Simulation summary

r2SCAN+rVV10 predicts that amorphous As8Sb60S32 (remark: a learned potential made the glass) has a density of 5.11 g/cm³. r2SCAN+rVV10 gives amorphous (HfO2)0.313(Al2O3)0.117(ZrO2)0.235(TeO2)0.335 (remark: a learned potential made the glass) a density of 6.158 g/cm³, a Young's modulus of 99.728 GPa, a mean coordination of the cations of 5.271, a mean bond length of 2.022 Å and a formation energy of -2.789 eV/atom. r2SCAN+rVV10 predicts that amorphous (Sc2O3)0.191(TiO2)0.355(ZrO2)0.329(La2O3)0.125 (remark: a learned potential made the glass) has a density of 4.84 g/cm³. r2SCAN+rVV10 predicts that amorphous Hf0.5Al0.18Si0.18Zr0.14O0.877N0.689 (remark: a learned potential made the glass) has a density of 7.279 g/cm³, a Young's modulus of 156.114 GPa, a mean coordination of the cations of 5.387, a mean bond length of 2.042 Å and a formation energy of -2.578 eV/atom. r2SCAN+rVV10 gives amorphous (PbO)0.588(Bi2O3)0.176(BaO)0.235 (remark: a learned potential made the glass) a density of 7.60 g/cm³. r2SCAN+rVV10 gives amorphous As10In6Te76Se8 (remark: a learned potential made the glass) a density of 5.64 g/cm³. r2SCAN+rVV10 gives amorphous (SnO2)0.81(GeO2)0.164(Ga2O3)0.026 (remark: a learned potential made the glass) a density of 6.178 g/cm³, a Young's modulus of 113.150 GPa, a mean coordination of the cations of 5.615, a mean bond length of 2.028 Å and a formation energy of -1.721 eV/atom. r2SCAN+rVV10 gives amorphous (Y2O3)0.869(HfO2)0.131 (remark: a learned potential made the glass) a density of 5.498 g/cm³, a Young's modulus of 115.489 GPa, a mean coordination of the cations of 6.123, a mean bond length of 2.275 Å and a formation energy of -3.808 eV/atom.